We ran DFT (PBE) on a neutral N interstitial in WC-type NbN (P-6m2) (under -0.5% of biaxial strain in the (0001) plane, 36-atom cell, Nb-rich) and found that its defect formation energy is 6.41 eV.
When the (10-10) surface of trigonal AgNiSn2 (P-3m1, no. 164) (film thickness 14.3 Å) is calculated with WC, the theoretical bandgap energy is 0.00 eV.
When the (100) surface of SnSiO4 (Pmn21) (5.9 Å film) is calculated with HSE06@PBE, the theoretical smallest direct gap is 3.129 eV.
We ran DFT (PBEsol) on tetragonal Ca6As2Cl3Br3 (P-4m2, no. 115) and found that its mean atomic volume is 27.5 Å³/atom.
We ran DFT (PBEsol) on hexagonal Na2LiSb (P63mc, no. 186) and found that its ρ_calc is 2.815 g cm⁻³, its average nearest-neighbor distance ⟨d_NN⟩ is 2.917 angstrom, its lattice constant a is 5.189 angstrom, its c-axis lattice parameter is 8.839 angstrom, its Na–neighbour distance averaged over the 9 closest atoms is 3.255 angstrom and its Li–neighbour distance averaged over the 9 closest atoms is 3.203 angstrom.
When Zn substituting for Al in GaAlN2 (Pmc21) (1 in 8) is calculated with DFT (PBEsol) (remark: doubtful: it includes the strain energy of another functional's geometry), the ΔE_sub is 4.49 eV.
We ran SevenNet-0 (machine-learned potential) on triclinic LiAg3C2O6 (P1, no. 1) and found that its G_Hill is 9.38 GPa, its VRH-averaged elastic modulus E is 25.73 GPa, its largest normal-mode wavenumber at the simulation cell's Brillouin-zone center is 1483 cm⁻¹, its VRH Poisson's ratio is 0.372, its polycrystalline longitudinal elastic wave velocity v_l is 3.100 km/s and its transverse acoustic velocity v_T in polycrystalline form is 1.401 km/s.
We ran HSE06@PBE on monoclinic LiPSe2 (Cc, no. 9) (biaxially strained by +2.4% in the ordered crystal's own (100) plane) and found that its theoretical widest DOS gap near the Fermi level E_F is 1.773 eV and its theoretical gap between the highest occupied and lowest unoccupied levels is 1.773 eV.
We ran DFT (PBEsol) on the (100) surface of orthorhombic K2S3 (Cmc21, no. 36) (film thickness 10.7 Å) and found that its surface energy γ is 0.28 J/m^2.
When a V(Co)⁰ center in tetragonal CoAl (P4/mmm, no. 123) ((001) biaxial strain ε = -0.5%, 32-atom cell, Al-rich limit) is calculated with DFT (PBE), the defect formation energy is 0.03 eV.
We ran DFT (PBE) on trigonal Pb3C2Ge (P3m1, no. 156) and found that its DOS within ~0.4 eV of E_F is 0.251 states/eV per atom.
When a neutral Sn vacancy in SnSiC2 (P63mc) (32-atom cell, from the pure elements) is calculated with WC (remark: doubtful: it includes the strain energy of another functional's geometry), the defect formation energy is 5.26 eV.
When Bi substituting for Te in trigonal Te (P3221) (1 in 27) is calculated with r2SCAN meta-GGA (remark: doubtful), the ΔE_sub is -0.06 eV.
We ran PET-OMat-S (machine-learned potential) on La substituting for Y in rock-salt YP (Fm-3m) (1 in 16) and found that its ΔE_sub is 0.34 eV.
When the (010) surface of orthorhombic SnSi2Ge3 (Imm2, no. 44) (slab thickness 18.0 Å, H-passivated) is calculated with DFT-LDA, the centre-to-centre vertical distance between the film's highest and lowest atoms other than hydrogen is 16.20 angstrom and the d_min (non-H atoms only) is 2.362 angstrom.
We ran r2SCAN meta-GGA on the (100) surface of orthorhombic Cd3Se2S (Imm2, no. 44) (film thickness 6.5 Å) (remark: doubtful: it includes the strain energy of another functional's geometry) and found that its surface energy γ is 0.41 J/m^2.
When a V(O)⁰ center in rutile RhO2 (in the oxygen-rich limit, using a cell of 24 atoms) is calculated with SevenNet-l3i5 (machine-learned potential), the defect formation energy is 2.35 eV.
When a Bi(Mg) center in trigonal MgCdTe2 (P3m1, no. 156) (site fraction 1/9) is calculated with DFT (PBEsol) (remark: doubtful), the total magnetization of the cell is 0.494 μ_B and the maximum spin magnetic moment on a single atom is 0.109 μ_B.
We ran DFT (PBE) on ZrTiN2 (P4/mmm) and found that its ΔE_f is -1.68 eV/atom.
We ran vdW-DF on a sheet of Sn3MgO4 (Amm2) (2 layers) and found that its directionally averaged hole effective mass (harmonic mean) is 1.185 m_e.
We ran SevenNet-0 (machine-learned potential) on monoclinic Ni3Pd5Ag2Cu2In4 (Cm, no. 8) and found that its mean atomic volume is 15.7 Å³/atom.
We ran SCC-DFTB (tight binding) on the (0001) surface of hcp Ag (P63/mmc, no. 194) (film thickness 11.8 Å) and found that its surface energy γ is 1.07 J/m^2. As measured, Ag (Fm-3m) has a mean surface energy of 1.1 J/m² (at the melting point).
We ran PBE+D3 on monoclinic LiBaB3S6 (Cc, no. 9) and found that its electron effective mass is 1.71 m_e.
We ran DFT (PBE) on the (0001) surface of Rh2O3 (R-3c) (9.4 Å film) and found that its surface energy γ is 1.19 J/m^2.
When tetragonal Ga2AlP2Sb (I-4m2, no. 119) is calculated with DFT (PBEsol), the theoretical smallest direct gap is 0.416 eV.
We ran DFT (PBEsol) on a film, in (010) orientation, of Fe2Co (film thickness ~8 Å, {110}-oriented with respect to the parent cubic axes) and found that its magnetic moment per atom is 2.32 Bohr magnetons per atom.
We ran DFT (PBEsol) on monoclinic InGaZnO4 (Cm, no. 8) and found that its mean atomic volume is 11.7 Å³/atom.
We ran DFT-LDA on hexagonal YSc (P-6m2, no. 187) and found that its DOS within ~0.2 eV of E_F is 1.955 states/eV per atom and its ⟨v_F⟩ is 2.369 10⁵ m/s.
When a Cl(O) center in rutile RuO2 (site fraction 1/16) is calculated with DFT (PBE), the DOS within ~0.4 eV of E_F is 0.617 states/eV per atom.
We ran PBE+D3(BJ) on an As(S) center (next to 1 Pt and 2 Sn) in monoclinic SnPtS4 (P2/m, no. 10) (doped with 6.25% As, biaxially strained by -2.25% in the (001) plane ({10-10} in parent hexagonal indices)) and found that its lattice constant a is 5.182 angstrom, its b lattice parameter is 3.547 angstrom, its c-axis lattice parameter is 6.365 angstrom, its mean dopant–neighbour distance over the 3 closest atoms is 2.642 angstrom and its change in cell volume per atom is 0.700 %.
We ran MACE-MPA-0 (machine-learned potential) on a two-dimensional crystal of TiMoTe3Se (remark: doubtful: it relaxed to a cell whose proportions differ from the given one's by over 8%) and found that its alloy formation energy referenced to the corresponding TiMoSe4 and TiMoTe4 sheets is 13.31 meV per atom.
We ran HSE06@PBE on the (11-20) surface of trigonal GaBP2 (P3m1, no. 156) (film thickness 7.0 Å) and found that its electron affinity (EA) is 3.88 eV.